* fcc copper (111) surface, thickness t = 6.3 Å: PBE surface energy 1.4 J/m2; vs experiment: Cu (fcc, Fm-3m): mean surface energy 1.75 J/m²
* rhombohedral RbBe2BO3F2 (space group R32, #155), neutral V_B center, 36-atom cell, chemical potentials of the pure elements: LAK (remark: doubtful: it includes the strain energy of another functional's geometry) formation energy 12.0 eV